First-principles data

* hydroxylated monoclinic HfO2(-111), with 2.3 terminal OH and 2.3 bridging OH per nm², O atom (bonded to C, and to Hf of the surface; one of 3 alike) of intact adsorbed dicobalt hexacarbonyl tert-butylacetylene, coverage 0.76 per nm²: HSE06 ΔSCF on r2SCAN+rVV10 geometries (remark: its lab check passed, but had no case like this; less sure, as electrons probably drifted into a level that the hole pulls down) O 1s core ionization energy (relative to the vacuum level of the surface with no adsorbate, calibrated using one experimental peak) 539.35 eV, ΔBE(O 1s) vs. the substrate peak 4.16 eV
* α-cristobalite SiO2(101) surface with 4.9 single silanol groups per nm², surface O atom (bonded to Si, and to Sb of the adsorbate; 0.4 Å below the adsorbate-free surface's top heavy atom) beside the adsorbed product of the step O-H* + SbI3 → O-SbI2* + HI, coverage 0.61 × 10¹⁴ cm⁻²: HSE06 ΔSCF on r2SCAN+rVV10 geometries (remark: its lab check passed, but had no case like this; the product may have lower forms; less sure, as electrons probably drifted into a level that the hole pulls down) O 1s core ionization energy (relative to the vacuum level of the surface with no adsorbate, calibrated using one experimental peak) 536.93 eV, ΔBE(O 1s) vs. the substrate peak -1.02 eV
* hydroxylated monoclinic ZrO2(-111), with 4.5 bridging OH per nm², surface O atom (bonded to H and Zr; accepting an H bond from O; 0.4 Å above the adsorbate-free surface's top heavy atom) beside intact adsorbed 1,3-dimethylimidazol-2-ylidene, coverage 0.75 per nm²: HSE06 ΔSCF on r2SCAN+rVV10 geometries (remark: its lab check passed, but had no case like this; a bond of the surface opens) O 1s core ionization energy (relative to the vacuum level of the surface with no adsorbate, calibrated using one experimental peak) 535.32 eV, ΔBE(O 1s) vs. the substrate peak 0.69 eV
* bare α-Al2O3(0001), surface O atom (bonded to 2 Al, and to Si of the adsorbate; 0.3 Å above the adsorbate-free surface's top heavy atom) beside intact adsorbed SiH3Cl, coverage 0.73 per nm²: HSE06 ΔSCF on r2SCAN+rVV10 geometries (remark: its lab check passed, but had no case like this; partly dissociated, with a bond stretched by over 18%; at best metastable, as a reacted form is lower; a bond of the surface opens) O 1s core ionization energy (relative to the vacuum level of the surface with no adsorbate, calibrated using one experimental peak) 537.30 eV, ΔBE(O 1s) vs. the substrate peak 2.06 eV